First-principles data

* Ti12O23 [C2/m, No. 12]: r²SCAN density 3.95 g/cm³, energy above competing phases 9 meV/atom, cohesive energy 6.76 eV/atom, states at Fermi level 0.15 per eV per atom
* SbB3O6 [R3, No. 146]: r²SCAN density 3.44 g/cm³, energy above competing phases 20 meV/atom, cohesive energy 6.08 eV/atom
* Na4W5S20 [P1, No. 1]: r²SCAN density 3.84 g/cm³, energy above competing phases 32 meV/atom, cohesive energy 4.29 eV/atom
* Y2Zn2S5 [C2/c, No. 15]: r²SCAN density 3.73 g/cm³, energy above competing phases 90 meV/atom, cohesive energy 4.56 eV/atom
* CuMgVO4 [Cmcm, No. 63]: r2SCAN+U density 4.38 g/cm³, energy above competing phases 20 meV/atom
* Lu2Te3 [C2/m, No. 12]: r2SCAN+D4 density 7.36 g/cm³, energy above competing phases 51 meV/atom [experimental value: Lu2Te3 (Fddd): density 7.8 g/cm³]
* BaSm2PtO5 [P4/mbm]: r²SCAN density 8.94 g/cm³, energy above competing phases -32 meV/atom
* Ag3Cd2Al3 [P3m1, No. 156]: r²SCAN density 7.37 g/cm³, cohesive energy 2.67 eV/atom, states at Fermi level 0.322 per eV per atom
* ZrSb [P63/mmc, No. 194], NM calculation: r²SCAN density 6.92 g/cm³, cohesive energy 4.91 eV/atom, states at Fermi level 0.655 per eV per atom
* Hf2TaSb2 [I4/mmm, No. 139]: r²SCAN density 11.84 g/cm³, cohesive energy 5.59 eV/atom, states at Fermi level 0.417 per eV per atom
* CuHgTeI [Pna21, No. 33]: r2SCAN+rVV10 density 7.03 g/cm³, energy above competing phases 35 meV/atom, cohesive energy 2.39 eV/atom
* SrCaSb [I4/mmm, No. 139]: r2SCAN+rVV10 density 4.05 g/cm³, energy above competing phases -45 meV/atom, cohesive energy 3.44 eV/atom
* ZrIrAl [Pnma, No. 62]: r²SCAN density 9.91 g/cm³, energy above competing phases -16 meV/atom, cohesive energy 6.49 eV/atom, states at Fermi level 0.52 per eV per atom
* RePt [P63/mmc]: r²SCAN density 21.34 g/cm³, energy above competing phases 225 meV/atom, cohesive energy 6.59 eV/atom, states at Fermi level 0.65 per eV per atom
* NaY5W12O32 [P2/m]: r²SCAN density 8.36 g/cm³, energy above competing phases 87 meV/atom, cohesive energy 6.69 eV/atom
* Al7As5Se3 [Pmc21, No. 26]: r2SCAN+rVV10 density 3.76 g/cm³, energy above competing phases 10 meV/atom, cohesive energy 4.03 eV/atom